Calculated properties

When ordered W<sub>0.5</sub>Mo<sub>0.5</sub>Te<sub>2</sub> in P-6m2 is calculated with r²SCAN, the mean electron effective mass is 0.51 m_e.
When tI-Na<sub>2</sub>ZnSn<sub>5</sub> is calculated with HSE, the theoretical least direct gap is 0.34 eV.
We ran r²SCAN on BaSr2Ca in P4/mmm and found that its density is 2.64 g/cm³, its cohesive energy is 1.90 eV/atom and its states at Fermi level is 1.23 per eV per atom.
When Ti4MoSb in P4/mmm is calculated with PET-OMAD, harmonic (on a structure that the potential relaxed and DFT didn't), the lowest optical phonon at Γ (negative if imaginary) by a learned potential is 95 cm⁻¹, the highest phonon at Γ without the LO shift by a learned potential is 269 cm⁻¹, the lowest phonon among the waves that double the cell (negative if imaginary) by a learned potential is 10 cm⁻¹, the most imaginary phonon (negative, or 0 if there is none) by a learned potential is 0 cm⁻¹, the top of the phonon spectrum by a learned potential is 283 cm⁻¹ and the mean phonon frequency by a learned potential is 172 cm⁻¹.
We ran r²SCAN on NaAlSiO<sub>4</sub> in I-4 and found that its bulk modulus is 62 GPa. Experiment gives NaAlSiO4 (calcium ferrite type, Pnma) a bulk modulus of 220 GPa (K' = 4.1, compression to 40 GPa).
When LiBr<sub>3</sub>·2H<sub>2</sub>O in P2/m is calculated with r2SCAN, of the electrons alone, the birefringence is 0.857 and the refractive index is 1.867.
When RbHgGeF6 in P-1 is calculated with a fit to the RPA's screening (on r2SCAN's bands), the inverse range of the screening is 1.28 Å⁻¹.
We ran r²SCAN on K3Nb3O6(BO3)2 in P31m and found that its electronic permittivity is 4.14.